DFT results

| Compound | Case | Functional | Remark | Result |
|---|---|---|---|---|
| hydrogen interstitial (H_i) in low-density amorphous InGaZnO4, density 5.53 g/cc | 168-atom supercell, sample 4, EF at the CBM, referenced to ½H2 | HSE06 | a learned potential made the glass; not checked against measurements; includes a lasting rearrangement of the glass | formation energy at the most stable site (charge -1, as a hydroxyl beside two trapped electrons) -0.61 eV |
| H interstitial in amorphous In-Ga-Zn-O (In:Ga:Zn = 1:2:1) | mean over samples, Fermi level at the conduction band minimum, against ½H2 | HSE06 | a learned potential made the glass; not checked against measurements | formation energy at the most stable site (charge +1) -0.87 eV; formation energy at the most stable site (charge -1, counting only the hydride at -1) 0.43 eV |
| interstitial H in amorphous In-Ga-Zn oxide (In:Ga:Zn = 1:4:1) | 174-atom sample no. 3, Fermi level at the conduction band minimum, against ½H2 | r²SCAN | a learned potential made the glass; not checked against measurements; includes a lasting rearrangement of the glass | formation energy at the most stable site (charge -1, as a hydroxyl beside two trapped electrons) 0.12 eV |
| H interstitial in amorphous In-Ga-Zn-O (In:Ga:Zn = 5:1:3) | 168-atom supercell, sample 5, EF at the CBM, referenced to ½H2 | HSE06 (relaxed in HSE06) | a learned potential made the glass; not checked against measurements | formation energy at the most stable site (charge +1) -1.60 eV; formation energy at the most stable site (charge -1, counting only the hydride at -1) 1.03 eV; formation energy at the most stable site (charge -1, as a hydroxyl beside two trapped electrons) 0.34 eV |
| oxygen vacancy in amorphous indium–gallium–zinc oxide (In:Ga:Zn atomic ratio 2:1:3) | 162-atom supercell, sample 5, EF at the CBM, referenced to ½O2 | DD-PBE0 | a learned potential made the glass; not checked against measurements | formation energy at the most stable site (charge +2) 2.45 eV; formation energy at the most stable site (charge 0) 2.35 eV |
| oxygen vacancy in amorphous indium–gallium–zinc oxide (In:Ga:Zn atomic ratio 1:3:6) | mean over samples, Fermi level at the conduction band minimum, against ½O2 | HSE06 | a learned potential made the glass; not checked against measurements | formation energy at the most stable site (charge +2) 2.63 eV; formation energy at the most stable site (charge 0) 2.53 eV |
| an O vacancy in amorphous In-Ga oxide (In:Ga = 1:1) | 180-atom sample no. 7, Fermi level at the conduction band minimum, against ½O2 | HSE06 | a learned potential made the glass; not checked against measurements | formation energy at the most stable site (charge 0) 2.28 eV |
| oxygen vacancy in amorphous indium–gallium–zinc oxide (In:Ga:Zn atomic ratio 1:3:2) | 168-atom supercell, sample 6, EF at the CBM, referenced to ½O2 | HISS | a learned potential made the glass; not checked against measurements | formation energy at the most stable site (charge +2) 3.67 eV; formation energy at the most stable site (charge 0) 2.88 eV |
| O vacancy in amorphous Ga–Zn–O with a cation ratio Ga:Zn of 2:1 | 168-atom supercell, sample 5, EF at the CBM, referenced to ½O2 | DD-PBE0 | a learned potential made the glass; not checked against measurements | formation energy at the most stable site (charge +2) 4.57 eV |
| interstitial H in amorphous In-Ga oxide (In:Ga = 1:5) | 180-atom sample no. 2, Fermi level at the conduction band minimum, against ½H2 | r²SCAN | a learned potential made the glass; not checked against measurements; includes a lasting rearrangement of the glass | formation energy at the most stable site (charge -1, as a hydroxyl beside two trapped electrons) 0.01 eV |
| O vacancy in amorphous In–Zn–O with a cation ratio In:Zn of 1:1 | 162-atom supercell, sample 5, EF at the CBM, referenced to ½O2 | HSE06 | a learned potential made the glass; not checked against measurements; corrected for the glass's own relaxation | formation energy at the most stable site (charge +2) 1.59 eV |
| an O vacancy in amorphous In-Zn oxide (In:Zn = 1:3) | 153-atom sample no. 5, Fermi level at the conduction band minimum, against ½O2 | HSE06 (relaxed in HSE06) | a learned potential made the glass; not checked against measurements | formation energy at the most stable site (charge +2) 2.12 eV; formation energy at the most stable site (charge 0) 2.11 eV |
| H_i defect in amorphous In-Ga oxide, cation ratio In:Ga = 2:1 | 180-atom supercell, sample 5, EF at the CBM, referenced to ½H2 | HISS | a learned potential made the glass; not checked against measurements | formation energy at the most stable site (charge +1) -0.87 eV; formation energy at the most stable site (charge -1, counting only the hydride at -1) 0.32 eV |
| O vacancy in amorphous In–Zn–O with a cation ratio In:Zn of 1:2 | 156-atom supercell, sample 6, EF at the CBM, referenced to ½O2 | HISS | a learned potential made the glass; not checked against measurements | formation energy at the most stable site (charge +2) 2.90 eV; formation energy at the most stable site (charge 0) 3.22 eV |
| V_O in a-Ga2O3 | mean over samples, Fermi level at the conduction band minimum, against ½O2 | DD-PBE0 | a learned potential made the glass; not checked against measurements | formation energy at the most stable site (charge +2) 4.58 eV; formation energy at the most stable site (charge 0) 2.94 eV |
| H interstitial in amorphous In-Ga-Zn-O (In:Ga:Zn = 3:2:1) | mean over samples, Fermi level at the conduction band minimum, against ½H2 | HSE06 | a learned potential made the glass; not checked against measurements | formation energy at the most stable site (charge +1) -1.14 eV; formation energy at the most stable site (charge -1, counting only the hydride at -1) 0.80 eV |
| interstitial H in amorphous In-Ga-Zn oxide (In:Ga:Zn = 1:1:2) | 162-atom sample no. 1, Fermi level at the conduction band minimum, against ½H2 | HISS | a learned potential made the glass; not checked against measurements; includes a lasting rearrangement of the glass | formation energy at the most stable site (charge -1, as a hydroxyl beside two trapped electrons) -0.12 eV |